Simulation summary

When Pb5Sn2Se7 (Immm) is calculated with r²SCAN, the E_form is -0.60 eV per atom.
When HMnOCl (Cmc21) is calculated with PBEsol, the E_form is -1.16 eV per atom.
We ran optB88-vdW on HgPbSTe (R3m) and found that its E_form is -0.20 eV per atom.
We ran r²SCAN+D3(BJ) on V4S6TeSe (P1) and found that its E_form is -0.98 eV per atom.